DFT results

Task: estimate the r²SCAN ΔSCF on r²SCAN+rVV10 geometries result for an Al atom (bonded to C and 2 Cl, and to O of the surface) of intact adsorbed AlMeCl2 on hydroxylated α-Al2O3(0001), with 15.3 bridging OH per nm² (coverage 0.73 per nm²) (remark: not checked against measurements).
Answer: core-level Al 2p3/2 binding-energy shift (relative to Al bonded to C and 2 Cl in gaseous AlMeCl2) -2.85 eV, initial-state part of the Al 2p3/2 shift (relative to Al bonded to C and 2 Cl in gaseous AlMeCl2) -1.83 eV and final-state (screening) part of the Al 2p3/2 shift (relative to Al bonded to C and 2 Cl in gaseous AlMeCl2) -1.02 eV

Task: estimate the RPBE ΔSCF on r²SCAN+rVV10 geometries result for a surface Al atom (bonded to 6 Ni and 2 Al, and to N of the adsorbate; 0.4 Å above the adsorbate-free surface's top heavy atom; one of 2 alike) beside intact adsorbed Hf(NMe2)4 on clean (110)-oriented NiAl surface (at a coverage of 1.08/nm²) (remark: its lab check passed, but had no case like this).
Answer: binding energy offset of the aluminum 2p3/2 photoemission peak from the substrate's own peak 0.20 eV

Q: What does HSE06 ΔSCF on r²SCAN+rVV10 geometries give for a surface Al atom (bonded to 3 N, and to Cl of the adsorbate; 0.1 Å above the adsorbate-free surface's top heavy atom) beside the adsorbed product of the step MoO2Cl2 → MoO2Cl* + Cl* on clean (10-10)-oriented AlN surface (at a coverage of 1.08/nm²) (remark: its lab check passed, but had no case like this; the product may have lower forms)?
A: The binding energy offset of the aluminum 2p3/2 photoemission peak from the substrate's own peak is 1.01 eV.

Q: What does PBEsol ΔSCF on r²SCAN+rVV10 geometries give for a surface Al atom (bonded to 6 Ru and 3 Al, and to Cl of the adsorbate; level with the adsorbate-free surface's top heavy atom) beside reacted AlCl3 (split into AlCl2 (on Ru) and Cl (on Al and Ru)) on clean (110)-oriented RuAl surface (at a coverage of 1.00/nm²) (remark: its lab check passed, but had no case like this; other products may be lower)?
A: The binding energy offset of the aluminum 2p3/2 photoemission peak from the substrate's own peak is 0.82 eV.